Formula & System & Theory & Remark & E$_B$(Hf 4f7/2) (adsorbate-free surface E$_{vac}$ = 0, calibrated to one experimental line) [eV] \\
\hline
amorphous HfO$_2$ with 6.7 F atoms/nm² & surface Hf atom (bonded to 6 O, and to F of the adsorbate; 3.7 Å below the adsorbate-free surface's top heavy atom) beside intact adsorbed WF6, adsorbate coverage of 0.84 per nm² & r2SCAN ΔSCF on r2SCAN+rVV10 geometries & its lab check passed, but had no case like this; one small patch, and a learned potential made the glass; the surface is metastable, as it has a lower form; its calibration, in a metal, may not carry over; a bond of the surface opens; less sure for a transition metal in a compound & 22.25 \\